1. CaF2 (Fm-3m, No. 225), -1.5% uniaxial strain parallel to [111]: DFT-LDA total energy per atom referenced to zero strain 0.964 meV/atom, σ (uniaxial, tension positive) -1.619 GPa